{"compound": "Sr2CoPd3Ga4", "space_group": "P-4m2", "method": "r2SCAN", "remark": "doubtful: it relaxed to a cell whose proportions differ from the given one's by over 8%", "magnetic moment [Bohr magnetons per atom]": 0.2}